Calculated properties

When thermal atomic layer deposition of Rh on Rh(111) using RhH(PF₃)₄, HI and H₂, pulsed in that order (doses: 10 Pa for 2 s then 100 Pa for 10 s then 100 Pa for 10 s, with 5 s purges) is calculated with a mean-field microkinetic model on rev-vdW-DF2 (worse than guessing on published processes) (remark: this model missed its lab check; no growth of Rh, with solid Rh2P favoured; that may be false, as this functional puts deposition too far uphill), the net GPC (Rh, 100 °C) is 0.12 atoms/nm².